Computed values

amorphous SiO2 with 4.1 OH per nm², reaction O-H* + GeCl4 → O-GeCl3* + HCl, 1.45 nm² cell, gas at 10 Pa by transition-state theory on rev-vdW-DF2//r2SCAN+rVV10 (remark: this method missed its lab check on sticking probabilities; a higher saddle may lie on the way; one patch of a glass that a learned potential made; the adsorbed and transition states count from slightly different forms of the surface; the slab has a lower form) → log10 of the net rate per site in s⁻¹ at 150 °C, for this reaction in the absence of competing ones -5.8, log10 of the net rate per site in s⁻¹ at 250 °C, for this reaction in the absence of competing ones -4.8, log10 of the net rate per site in s⁻¹ at 350 °C, for this reaction in the absence of competing ones -4.1, log10 of the net rate per site in s⁻¹ at 450 °C, for this reaction in the absence of competing ones -3.6